Calculated properties

Al5InSb2As4 (space group Pmm2, no. 25)
functional: SevenNet-l3i5 (machine-learned potential)
elastic Debye temperature: 271.6 K

NaCs5Se3 (space group P-62m, no. 189)
functional: PET-OMAD-S (machine-learned potential)
volume: 43.8 Å³/atom

Mn5S8 (space group C2/m)
functional: DFT (PBEsol)
net magnetic moment: 0.14 μB/atom

AlMn3C (space group Pm-3m, no. 221), spins alternating (111) planes
functional: DFT (PBEsol)
density of states within about 0.4 eV of the Fermi level: 0.897 states/eV per atom
largest spin moment on one atom: 1.362 μB
energy relative to the ferromagnetic start: 23.11 meV per Mn atom
experimental value: AlMn3C (perovskite type, Pm-3m): ordered moment 1.25 μB (for Mn)

SrCaZrTiO6 (space group P-42c), +1% uniaxial strain along [001]
functional: hybrid DFT (HSE06)
calculated smallest direct gap: 4.433 eV

Cd3MgS2Se2 (space group Cm, no. 8), -2% biaxial strain in the (001) plane
functional: HSE06@PBE
calculated band gap: 1.90 eV

WMoS3Te (space group P-6m2)
functional: RPBE
remark: doubtful: the gap is so narrow that the bands may be crossed or inverted
calculated band gap: 0.11 eV

Mn2OTe (space group Pmm2, no. 25)
functional: DFT (PBEsol)
density: 6.203 g/cm³
mean distance to the nearest neighbour: 2.120 Å
lattice constant a: 3.722 Å
lattice constant b: 3.724 Å
lattice constant c: 4.895 Å
mean distance from the Te site to its 4 nearest neighbours: 2.656 Å

ScAlN2 (space group Pmmn)
functional: DFT (PBE)
lowest optical phonon at the zone centre (negative if imaginary): 112.6 cm⁻¹

Ga2BeO4 (space group P21/m, no. 11), +3.6% biaxial strain in the (001) plane
functional: DFT (PBE)
lattice constant a: 8.120 Å
lattice constant b: 3.150 Å
lattice constant c: 7.702 Å
density: 4.187 g/cm³
mean distance to the nearest neighbour: 1.764 Å
shortest distance from Ga to its first shell of neighbours: 1.835 Å

gamma-Li3AsO4 (space group Pnma), +1.5% biaxial strain in the (001) plane, other dimensions held
functional: DFT (PBE)
energy relative to the unstrained cell: 1.942 meV/atom
mean in-plane stress, positive in tension: 2.264 GPa

ordered Sn0.25Si0.75O2 (space group Immm, no. 71)
functional: DFT (PBEsol)
static dielectric constant: 26.6